Simulation summary

Er5Au2Bi (space group I4/mcm), (101) surface, ending in half a plane of Er over Er and Au by r²SCAN -> isotropic surface stress f (tensile positive) 0.3 N/m
CsCl-type TlTm, (100) slab, top layer a half layer of Tm, then Tl by r²SCAN -> isotropic surface stress f (tensile positive) 0.3 N/m
YZnSn (space group P63/mmc), (10-10) surface, ending in half a plane of Y over ZnSn by r²SCAN -> isotropic surface stress f (tensile positive) 1.2 N/m
Ca3Zn3Al (space group Cmcm), (100) surface, ending in Ca3Zn3Al over Ca3Zn3Al by r²SCAN -> isotropic surface stress f (tensile positive) 1.2 N/m
YCoGe2 (space group Cmcm), (010) surface, ending in Ge over Y by r²SCAN -> isotropic surface stress f (tensile positive) 0.6 N/m
Zr3TiO (space group Pm-3m), (111) surface, ending in half a plane of O over Zr3Ti by r²SCAN -> isotropic surface stress f (tensile positive) 1.1 N/m
CaPdSi (calcium palladium silicide) (space group P21/c), (100) slab, top layer CaSi, then Pd by r²SCAN -> isotropic surface stress f (tensile positive) 0.7 N/m
Co-Al compound CoAl3 (space group Pnma), (100) slab, top layer Al, then Co by r²SCAN -> isotropic surface stress f (tensile positive) 1.7 N/m
IrGe4 (iridium germanide) (space group P3121), (10-10) slab, top layer Ge, then Ge by r²SCAN -> isotropic surface stress f (tensile positive) -0.2 N/m
MnCo4Ge6 (manganese cobalt germanide) (space group I-42m), (101) slab, top layer a half layer of MnGe, then Ge by r²SCAN -> isotropic surface stress f (tensile positive) 0.7 N/m
BaTe2 (barium telluride) (space group Pnma), (210) slab, top layer Ba, then 2 Te by r2SCAN+rVV10 -> isotropic surface stress f (tensile positive) 0.4 N/m
U-Co-In compound U2Co2In (space group P4/mbm), (201) slab, top layer Co, then U by r²SCAN -> isotropic surface stress f (tensile positive) 0.7 N/m
Ru-Pt compound Ru2Pt3 (space group R-3m), (10-11) slab, top layer a half layer of Pt, then Ru, Pt and Pt by r²SCAN -> isotropic surface stress f (tensile positive) 3.4 N/m
CdBeS2 (space group I-42d), (110) surface, ending in S over CdBe by r²SCAN -> isotropic surface stress f (tensile positive) 0.4 N/m
HfNiPtCu (space group I-4m2), (112) surface, ending in HfNiPtCu over HfNiPtCu by r²SCAN -> isotropic surface stress f (tensile positive) 3.1 N/m
Ag2Ni2AsO6 (space group C2/m), (001) surface, ending in half a plane of Ag over 3 O by r²SCAN -> isotropic surface stress f (tensile positive) 0.1 N/m